Computed values

YZr₂Pt₂AuSb₄ (space group I4̄2d) by DFT-HSE06 → calculated minimum direct band gap 0.87 eV, calculated band-gap energy (incl. SOC) 0.67 eV
AgGaSi₂P₄ (space group I4̄) by DFT-r2SCAN → cell volume per atom 20 Å3/atom
TlCuO (space group I41/a) by r²SCAN+U → density 8.19 g/cm^3, formation energy ΔE_cp relative to the most competing phases 23 meV per atom
(101) La₂Si₂As₂P₃H surface (space group P2₁) by DFT-r2SCAN → E_surf 0.7 J m⁻²
(100) intermetallic GdFeNi₂Cu₂ surface (space group Cmmm) by DFT-r2SCAN → E_surf 1.9 J m⁻²
copper hafnium selenide (Cu₂HfSe₃) (space group C2/m), temperature: 900, bands: hse06, carriers: holes, doping: 19 by AMSET without the carriers' screening of phonons (r²SCAN's bands fitted to HSE06's, with spin-orbit coupling) → thermoelectric power from AMSET for 10¹⁹ holes/cm³ at 900 K 492 uV/K, maximum p-type power factor at 900 K from AMSET 18.9 μW/(cm K²), maximum p-type power factor along the best axis at 900 K from AMSET 39.5 μW/(cm K²), AMSET p-type PF_best/PF_worst at 900 K and the optimal doping for the best axis 5.0, p-type zT_max at 900 K for an assumed κ_lat 0.78
rubidium barium antimonide (RbBaSb) (space group P6₃/mmc) by DFT-r2SCAN → rigidity modulus 15 GPa, Young's modulus 37 GPa
nickel vanadium oxide (Ni₄VO₅) (space group I4/m), temperature: 300 by DFT-HSE06 (remark: without scattering by spins) → lattice thermal conductivity along the most conductive direction at 300 K from the Boltzmann transport equation with HSE06 21.15 W/(m·K), mean phonon thermal conductivity κ_ph at 300 K for isotopically pure material (Boltzmann transport, HSE06) 21.45 W/(m·K), aa component of the lattice thermal conductivity tensor at 300 K (phonon Boltzmann equation, DFT-HSE06) 20.99 W/(m·K), κ_ph,b (300 K, HSE06 BTE) 20.99 W/(m·K), BTE-predicted c-direction phonon thermal conductivity κ_ph at 300 K in HSE06 21.15 W/(m·K)
copper titanate (CuTiO₃) (space group P1̄) by the spin-polarised Bethe-Salpeter equation (on G0W0's levels from HSE06) → lowest crystal-field (d-d) exciton energy calculated with the BSE 1.34 eV
Ca₆Sn₂NF (space group Fm3̄m) by DFT-HSE06 → calculated minimum direct band gap 0.61 eV
calcium zirconium selenide (CaZrSe₂) (space group R3̄m) by r²SCAN, for the best-conducting or the mean polarisation (remark: above a zero of ε1 at 2.59 eV that is too damped to count) → ħω_p of the lowest plasmon (most conductive polarisation or polarisation average) 11.62 eV
(101̄0) intermetallic Y₄NiRh₂Pd surface (space group R3̄m), no spin by DFT-PBEsol → work function Φ 3.2 eV
niobium vanadium boride (Nb₃VB₈) (space group P6/mmm), (112̄8) face by DFT-r2SCAN → E_surf 2.1 J m⁻²
copper zinc oxide (Cu₂Zn₃O₅) (space group I4̄m2) by r²SCAN+U → rigidity modulus 28 GPa, Young's modulus 80 GPa
cadmium iridium oxide (CdIr₃O₈) (space group Cmmm) by DFT-r2SCAN → density 10.03 g/cm^3, formation energy ΔE_cp relative to the most competing phases 63 meV per atom, cohesive energy 4.66 eV atom⁻¹, density of states at the Fermi level 0.46 per eV per atom
PbSc2Te3Se (space group Pnma) by DFT-r2SCAN → calculated band gap 1.0 eV
tetragonal rutile stannic oxide by DFT-r2SCAN → calculated band gap 1.7 eV; vs experiment: band gap 3.5 eV (approximate)
Ag₂MgGeTe₄ (space group Pc) by r²SCAN+rVV10 → rigidity modulus 13 GPa, Young's modulus 36 GPa
GaAlB2O6 (space group P21/c) by DFT-r2SCAN → cell volume per atom 8 Å3/atom
silver cobalt tin sulfide (Ag₂CoSnS₄) (space group I4̄), temperature: 300 by r²SCAN+rVV10 → Γ_4ph/Γ_total of heat-carrying phonons (r2SCAN+vdW, 300 K) 33 %, phonon MFP at 50% of cumulative κ_L at 300 K from the Boltzmann transport equation with r2SCAN 12.6 nm
intermetallic LiPd₂Be₁₅ (space group P6̄m2) by isotropic Eliashberg theory in r²SCAN → superconducting critical temperature T_c (isotropic Migdal–Eliashberg, r2SCAN) 0.0 K
potassium sodium nickel oxide (KNaNi₂O₄) (space group C2/m) by Boltzmann equation in r²SCAN+U (remark: without scattering by spins) → ratio of κ_ph along the most conductive direction to that along the least conductive (300 K, Boltzmann equation, r²SCAN+U) 4.30, smallest principal value of the lattice thermal conductivity tensor at 300 K from the Boltzmann transport equation with r²SCAN+U 5.38 W/(m·K), r2SCAN+U direction-averaged lattice thermal conductivity κ_L at 300 K 12.32 W/(m·K)
monoclinic CaSi₂O₅ by DFT-r2SCAN (remark: the crystal is unstable) → energy liberated by reaction with solid H2O 1.25 eV per molecule
(031) InGeTe₂ surface (space group P2₁/c) by r²SCAN+rVV10 → work function Φ 4.6 eV
Na2In2Sb7As (space group P21/m), temperature: 300 by DFT-r2SCAN → c-axis phonon thermal conductivity κ_ph at T = 300 K (Boltzmann transport equation, r²SCAN meta-GGA) 0.39 W/(m·K)
VRu (space group P4/nmm) by DFT-r2SCAN → net magnetization 0.0 μB/atom
barium magnesium cadmium antimonide (BaMgCdSb₂) (space group Pnma) by rev-vdW-DF2 → net magnetization 0.0 μB/atom
intermetallic ScMnCo₄Al₂ (space group R3̄m) by DFT-r2SCAN → bulk modulus 170 GPa
lutetium nickel carbide (LuNiC₂) (space group Cm) by DFT-r2SCAN → bulk modulus 176 GPa
(021) intermetallic SrInSn₄ surface (space group Cmmm) by DFT-PBEsol (remark: perhaps lowered by a distortion) → E_surf 0.4 J m⁻²
Ga4Zr3O12 (space group C2/m) by DFT-r2SCAN → cell volume per atom 12 Å3/atom
SiO(SeO₃) (space group Pnma), gap: G0W0 by derived from HSE06, and from the Bethe-Salpeter equation (on r²SCAN's bands, from G0W0's gap), with any spin-orbit correction → optical gap (first bright exciton, SOC-corrected) 5.25 eV